Computed values

| Formula | Functional | Remark | E_TS − E_IS, with the adsorbed reactant as initial state [eV] | Transition-state level on the energy profile, with the gas-phase reactant as zero [eV] |
|---|---|---|---|---|
| surface dissociation step O2(ad) → 2 O(ad) on rhodium(100) | rev-vdW-DF2 | this method missed its lab check; it probably has a faster way to split; the saddle is mainly another motion than the bond's breaking | 0.05 | -1.89 |